DFT results

Be2CoMnNi3Si [P4/nmm] / r²SCAN / density ρ: 6.98 g/cm^3 / energy relative to competing phases: 45 meV per atom / E_coh: 4.71 eV per atom / density of states at the Fermi level: 0.41 per eV per atom
Si3Ti [Cmcm] / r²SCAN / density ρ: 3.75 g/cm^3 / E_coh: 4.96 eV per atom / density of states at the Fermi level: 0.207 per eV per atom